{"compound": "CaSr2P4", "space_group": "Cc", "method": "DFT-r2SCAN", "lattice constant a [angstrom]": 5.653, "b lattice parameter [angstrom]": 17.38, "c [angstrom]": 7.670}
{"compound": "Al2GeSe", "space_group": "I-42d", "method": "DFT-r2SCAN", "lattice constant a [angstrom]": 5.719, "c [angstrom]": 11.57, "mass per unit volume [g cm⁻³]": 3.609, "mean nearest-neighbour distance [angstrom]": 2.457, "shortest interatomic distance [angstrom]": 2.428}
{"compound": "Al3PdCa2", "space_group": "P6_3/mmc", "method": "DFT-r2SCAN", "lattice constant a [angstrom]": 5.596, "c [angstrom]": 8.892}
{"compound": "zirconium germanate", "space_group": "I4_1/a", "system": "Pb substitutional on Ge, site fraction 1/4", "method": "DFT-HSE06", "lattice constant a [angstrom]": 4.955, "c [angstrom]": 10.59, "average nearest-neighbor distance at the 4-coordinate dopant site [angstrom]": 2.020, "volume change per atom [%]": 4.267}
{"compound": "Sn2Cs2O3", "space_group": "R-3m", "method": "DFT-r2SCAN", "lattice constant a [angstrom]": 6.245, "c [angstrom]": 16.33}
{"compound": "Mn3As", "space_group": "P2_1/m", "method": "DFT-r2SCAN", "remark": "doubtful", "lattice constant a [angstrom]": 3.779, "b lattice parameter [angstrom]": 3.778, "c [angstrom]": 8.495}
{"compound": "stannite-type ZnCu2SiTe4", "system": "Au substitutional on Si, site fraction 1/4", "method": "DFT-r2SCAN", "lattice constant a [angstrom]": 6.003, "c [angstrom]": 11.86, "average nearest-neighbor distance at the 4-coordinate dopant site [angstrom]": 2.671, "volume change per atom [%]": 0.454}
{"compound": "ZnMgSSe", "space_group": "Pm", "system": "Ga substitutional on Zn (next to 1 S and 3 Se), doped with 12.5% gallium", "method": "DFT-r2SCAN", "lattice constant a [angstrom]": 5.660, "b lattice parameter [angstrom]": 3.995, "c [angstrom]": 8.120, "average nearest-neighbor distance at the 4-coordinate dopant site [angstrom]": 2.562, "volume change per atom [%]": 1.162}
{"compound": "silicon carbide", "space_group": "P3m1", "system": "Br substitutional on C (site 5 of 5), site fraction 1/20", "method": "DFT-r2SCAN", "lattice constant a [angstrom]": 3.115, "c [angstrom]": 12.78, "average nearest-neighbor distance at the 4-coordinate dopant site [angstrom]": 2.427, "volume change per atom [%]": 4.052}
{"compound": "AlGa4PSb4", "space_group": "R3m", "system": "Zn substitutional on Ga (site 3 of 4), site fraction 1/12", "method": "DFT-r2SCAN", "lattice constant a [angstrom]": 4.238, "c [angstrom]": 52.24, "average nearest-neighbor distance at the 4-coordinate dopant site [angstrom]": 2.595, "volume change per atom [%]": -0.448}
{"compound": "Nb5Se4", "space_group": "I4/m", "system": "Zr substitutional on Nb (12-fold site), site fraction 1/15", "method": "DFT-r2SCAN", "lattice constant a [angstrom]": 9.977, "c [angstrom]": 3.454, "average nearest-neighbor distance at the 12-coordinate dopant site [angstrom]": 2.909, "volume change per atom [%]": 0.848}
{"compound": "ZnY6Te2", "space_group": "P-62m", "system": "Se substitutional on Te, site fraction 1/6", "method": "DFT-r2SCAN", "lattice constant a [angstrom]": 8.360, "c [angstrom]": 4.069, "average nearest-neighbor distance at the 9-coordinate dopant site [angstrom]": 3.187, "volume change per atom [%]": -1.173}